Computed values

We ran r2SCAN on interstitial Au in Ta3N5 (space group Cmcm) and found that its Bader charge of the Au atom in charge state +3 is 0.65 e and its Bader charge of the Au atom in charge state +1 is 0.16 e. We ran r2SCAN+rVV10 on Au incorporated on the W sublattice in 2H-tungsten(IV) sulfide (space group P6₃/mmc, #194) and found that its Bader charge of the Au atom in charge state +1 is 0.22 e.